Task: estimate the GGA-PBE result for a (111) surface slab of beryllium boride (Be2B) (about 11 Å thick, with Sc for the outermost Be).
Answer: calculated band-gap energy 0.00 eV

Task: estimate the r2SCAN+D3(BJ) result for a 2D sheet of ordered SnSe0.5S1.5 (space group P-3m1) (3 layers).
Answer: calculated band-gap energy 1.56 eV

Task: estimate the HSE06 result for a 2D sheet of SnBiSbTe4 (space group R-3m) (2 layers).
Answer: calculated band-gap energy 0.73 eV

Task: estimate the r²SCAN result for YSc3AlGaN6 (space group C2).
Answer: calculated band-gap energy 1.38 eV

Task: estimate the PBE0@PBE result for an ordered Ge0.5Si0.5O2(110) slab (space group I4_1md) (8.6 Å film).
Answer: calculated band-gap energy 5.66 eV

Task: estimate the r²SCAN result for the (110) surface of IrInBi (space group F-43m) (6.8 Å film).
Answer: calculated band-gap energy 0.00 eV

Task: estimate the GGA-PBEsol result for the (010) surface of SnSiO4 (space group Pc) (5.3 Å film).
Answer: calculated band-gap energy 2.70 eV

Task: estimate the HSE06 result for indium scandium aluminum oxide (In2ScAlO6) (space group R3).
Answer: calculated band-gap energy 4.33 eV

Q: What does GGA-PBEsol give for an ordered Si0.5Ge0.25Sn0.25(11-20) slab (space group R3m) (4.1 Å film, hydrogen-capped)?
A: The calculated band-gap energy is 1.93 eV.

Task: estimate the HSE06@PBE result for a ST12 Ge(001) slab (7.0 Å film, hydrogen-capped).
Answer: calculated band-gap energy 2.15 eV

Q: What does PBE0 give for HfGeSi2O8 (space group I-4m2)?
A: The calculated band-gap energy is 4.07 eV.

Q: What does HSE06 give for a CsNC(010) slab (space group Amm2) (14.4 Å film)?
A: The calculated band-gap energy is 5.87 eV.